Simulation summary

## phosphosilicate glass with one P to eight Si (modelled as Si32P4O74), reaction P-O + NH3 → P-NH2 + H-O of one molecule with one P-O bond, at one 1.56 Å bond picked as typical, with the attacked P bonded to 4 O, and the leaving O to 1 P and 1 Si at an angle of 143° to the bond, with the molecule beside it, before it reacts
r2SCAN+rVV10 results
remark: the glass is a bond-switching model; other bonds change too
distance from the attacked P to the leaving O: 1.56 Å
distance from the attacked P to the molecule's N: 3.17 Å
distance from the molecule's N to the transferred H: 1.02 Å
distance from the leaving O to the transferred H: 4.39 Å

## BPSG with an atomic ratio B:P:Si = 3:2:14 (modeled as Si28B6P4O75), reaction P-O + HF → P-F + H-O of one molecule with one P-O bond, at one 1.56 Å bond picked as typical, with the attacked P bonded to 4 O, and the leaving O to 1 P and 1 Si at an angle of 151° to the bond, with the molecule beside it, before it reacts
r2SCAN+rVV10 results
remark: the glass is a bond-switching model
distance from the attacked P to the leaving O: 1.56 Å
distance from the attacked P to the molecule's F: 3.27 Å
distance from the molecule's F to the transferred H: 0.97 Å
distance from the leaving O to the transferred H: 3.94 Å